First-principles data

Compound	Space group	System	Functional	Median free path (heat carriers) [nm]	Median speed (heat carriers) [km/s]	Median lifetime (heat carriers) [ps]
copper magnesium oxide (Cu2MgO4)	R3m	absolute temperature 300 K	r2SCAN meta-GGA	76	3.7	19
Ge1 Ni1 O6 Pt1	P-31c	absolute temperature 600 K	r²SCAN+U	25	3.0	8.0
sibirskite (CaBO2(OH))	-	absolute temperature 300 K	r2SCAN meta-GGA	21	3.3	5.9
ZnSb2O6	P42/mnm	at 300 K	r2SCAN meta-GGA	67	3.7	16
tantalum vanadium oxide (TaVO5)	P4/n	absolute temperature 300 K	r2SCAN meta-GGA	19	2.7	7.2
Zr2Br3Cl3	P-62m	at 300 K	r²SCAN+rVV10	14	3.0	4.3
wurtz-stannite Cu2MgSiS4	-	absolute temperature 600 K	r2SCAN meta-GGA	58	2.7	19
B2 Mn1 O4	C2/c	absolute temperature 600 K	r²SCAN+U	3.1	3.7	1.1
AgAuF6	P312	at 300 K	r2SCAN meta-GGA	5.3	1.8	3.5
barium magnesium tantalate	P-3m1	absolute temperature 300 K	r2SCAN meta-GGA	28	2.8	11
nickel indium gallium fluoride (NiInGaF6)	P312	absolute temperature 300 K	r²SCAN+U	2.6	1.8	1.4
CaGe(PO4)2	C2/c	at 600 K	r2SCAN meta-GGA	7.7	3.5	1.9